{"formula": "lithium-substituted bulk ZnO in the graphite-like hexagonal phase (sheets held planar, 4.17% of cations substituted, compensated by removing 2.08% of the oxygen)", "case": "unstressed, disorder represented by a single Zn46Li2O47 quasirandom cell", "xc": "r2SCAN+rVV10", "mean Bader charge of Zn [e]": 1.30, "mean Bader charge of Li [e]": 0.90, "mean Bader charge of O [e]": -1.32}
{"formula": "(101) surface of α-cristobalite SiO2 with a single-silanol density of 4.9 nm⁻²", "case": "etch step (*O)3SiF + H2O(g) → (*O)2SiF(OH) + *OH (H2O breaking the Si-O back bond; biaxially strained by -2%), simulation box with 1.57 nm² in-plane area", "xc": "r2SCAN+rVV10", "Si-O distance at the transition state (a bond that the reaction forms) [Å]": 1.76, "O-H distance at the transition state (a bond that the reaction forms) [Å]": 1.34, "O-H distance at the transition state (a bond that the reaction breaks) [Å]": 1.11, "Si-O distance at the transition state (a bond that the reaction breaks) [Å]": 2.07, "lower bound on the transition state's imaginary frequency [cm-1]": 702}
{"formula": "unmodified tantalum (110)", "case": "ordered monolayer of the amine C6H7N (R-NH2 → RNH2*, R = phenyl), coverage 3.72 molecules nm⁻², 2 per surface cell", "xc": "r2SCAN+rVV10 on rev-vdW-DF2 geometries", "remark": "not checked against measurements; a ring has leant over, and binds through its carbons", "reaction energy per molecule (from the uncoated surface and the gas, negative if favourable) [eV]": -2.02}
{"formula": "V_O+N near the SiO2/Si0.75Ge0.25(001) interface, with the Si0.75Ge0.25 strained to Si", "case": "z = 0.3 Å into Si0.75Ge0.25, with z = 0 at interface 1", "xc": "HISS", "remark": "one site in one model; the defect moves or rebonds away from this site; not checked against measurements", "binding energy (positive if bound) relative to a free N atom (Fermi level at the VBM of Si0.75Ge0.25) [eV]": 5.90}